Calculated properties

[r2SCAN+rVV10] half-monolayer (2×1)-O structure on Mo(110), with O in threefold-coordinated hollows, after adsorbing Cl at an areal density of 10.7 × 10¹⁴ cm⁻², 1.12 nm² cell (remark: a rebuilt layer, which a real surface needn't reach; from a provisional projection): mean ICOHP of the intact back bonds to Mo, O before the modification (surface Mo bonded to 1 Cl of the added atoms) = -2.33 eV, mean ICOHP of the intact back bonds to Mo, O after the modification (surface Mo bonded to 1 Cl of the added atoms) = -2.33 eV